Calculated properties

* an isolated pair of neutral Rb and Tc atoms, lowest electronic state found, relative to the separate atoms: scalar-relativistic PBE0 (remark: not checked against measurements; the basis may hold a barely bound electron too tightly) V(r = 0.35 Å) 6551.2 eV
* vacant O site with NH introduced, near the interface of amorphous HfO2 on amorphous In2O3, 2.4 Å into the amorphous In2O3 from interface 1: HSE06 (remark: one site in one model; the passivant doesn't stay bonded at the defect) total spin magnetization in charge state +1 1 μ_B, max. Hirshfeld spin per atom (N, q = +1) 0.71 μ_B